Simulation summary

| crystal | system | theory | remark | ⁶⁷Zn quadrupolar coupling constant C_Q [MHz] |
|---|---|---|---|---|
| InGaZnO4 quenched into the amorphous state at 3 K ps⁻¹ | Zn atom (bonded to 4 O; 3.44 Å from the defect) at an O vacancy (charge 0; the missing O was bonded to 1 In, 1 Ga and 1 Zn; nearest metals Ga at 1.5 Å, Zn at 1.8 Å, In at 1.8 Å, In at 3.4 Å and Zn at 3.4 Å) | LAK on r2SCAN geometries | such values missed their lab check; a learned potential made the glass; the sign means little, as η is near 1 | 20.8 |